Calculations on Ba$_2$CaSr$_6$(100) (space group C2/m, monoclinic) (18.7 Å thick film) with HSEsol yield a DOS within ~0.2 eV of E$_F$ of 1.202 states/eV per atom.
Calculations on AgSc$_6$Te$_2$ (space group P$\bar{6}$2m, hexagonal) with PBEsol yield a DOS within ~0.2 eV of E$_F$ of 1.111 states/eV per atom, a VRH shear modulus G of 43.22 GPa, an E$_{Hill}$ of 109.5 GPa, a C$_{11}$ of 136.5 GPa, a C$_{12}$ of 61.42 GPa and a C$_{13}$ of 50.14 GPa.
Calculations on Ru$_2$Sn$_3$Ti$_3$(10$\bar{1}$0) (space group P$\bar{6}$2m, hexagonal) (6.3 Å thick film) with PBEsol yield a DOS within ~0.2 eV of E$_F$ of 0.846 states/eV per atom.
Calculations on ZrSeTe (space group C2/m) with LDA yield a DOS within ~0.2 eV of E$_F$ of 0.157 states/eV per atom.
Calculations on Rh$_2$V$_3$(101) (space group I4/mmm, tetragonal) (8.6 Å thick film) with PBEsol yield a DOS within ~0.2 eV of E$_F$ of 1.189 states/eV per atom.
Calculations on the (001) surface of Nb2Sn3 (space group Cmce) (7.1 Å film) with PBEsol yield a DOS within ~0.2 eV of E$_F$ of 0.698 states/eV per atom.
Calculations on ordered Mg$_{0.6}$Zn$_{0.4}$(100) (space group Immm, orthorhombic) (8.8 Å thick film) with r2SCAN+D3(BJ) (remark: doubtful) yield a DOS within ~0.2 eV of E$_F$ of 0.435 states/eV per atom.
Calculations on CoF$_4$Rb$_2$(001) (space group I4/mmm, tetragonal) (20.5 Å thick film) with BLYP yield a DOS within ~0.2 eV of E$_F$ of 0.798 states/eV per atom, a spin polarisation near the Fermi level of -100 % and a largest atomic spin magnetic moment of 2.640 μB.
Calculations on Al$_3$CoNi$_3$(100) (space group Imm2, orthorhombic) (6.6 Å thick film) with PBEsol (remark: doubtful) yield a DOS within ~0.2 eV of E$_F$ of 1.000 states/eV per atom.
With PBEsol, we obtain for Pd$_2$PtSe$_3$Te$_3$(11$\bar{2}$0) (space group P3m1, trigonal) (7.8 Å thick film) a DOS within ~0.2 eV of E$_F$ of 0.455 states/eV per atom.
With r²SCAN, we obtain for Pd$_2$Te$_3$(10$\bar{1}$0) (space group P$\bar{3}$m1, trigonal) (3.5 Å thick film) a DOS within ~0.2 eV of E$_F$ of 0.251 states/eV per atom.
With PBEsol, we obtain for the (10-10) surface of LaPdIn (space group P-62m) (19.7 Å film) a DOS within ~0.2 eV of E$_F$ of 0.812 states/eV per atom.